DFT results

Calculations on MgZnO2 (Pmc21) with Nb on 12.5% of the Mg sites (2.6×10²¹ cm⁻³) (ordered alloy, periodic array of neutral dopants, at the undoped r2SCAN lattice, no spin-orbit coupling) with TASK on r²SCAN geometries (remark: the same calculation in HSE06 missed its lab check) yield a computed doping-induced band gap change between the host-like band edges of -0.124 eV.
Calculations on one zirconium atom on an unsupported 1H-phase MoSe2 monolayer with one selenium vacancy on the upper side with rev-vdW-DF2 on r²SCAN+rVV10 geometries (remark: the same calculation in r2SCAN+rVV10 missed its lab check) yield a binding energy at the most stable site, relative to the free atom (positive = bound) of 6.90 eV and an energy at the most stable site relative to an adatom on the pristine sheet of -4.33 eV.
Calculations on the displacement of 2 H2O from aqueous [V(H2O)6]³⁺ by one C2O4²⁻ ion to form [V(C2O4)(H2O)4]⁺ (ligand, in any protonation state: oxalate) with LC-ωPBE-D3(BJ)/SMD//B3LYP-D4 with no outer waters (remark: the same calculation in ωB97M-V/SMD missed its lab check; the method's mean absolute error on like measurements is 10.4 log units) yield a log K for binding at 25 °C of 24.9.
With r²SCAN ΔSCF, we obtain for a Zn atom (with a share of the trapped electrons; neighbours O at 2.00, 2.01 and 2.08 Å; nearest metal Zn at 2.39 Å; 2.55 Å from the defect) at interstitial H (charge -1; as a hydroxyl; nearest metals Ga at 2.4 Å, Zn at 2.5 Å, Zn at 3.1 Å, Ga at 3.1 Å and Zn at 3.2 Å) in amorphous Ga-Zn-O with Ga:Zn = 2:1 (remark: not checked against measurements; a learned potential made the glass; it may ionize in a larger cell; metals trap two of the electrons; without the cell's charged background, about 0.2 eV higher per unit of positive charge) a ΔBE(Zn 2p) relative to the Zn mean in the defect-free film of -0.69 eV.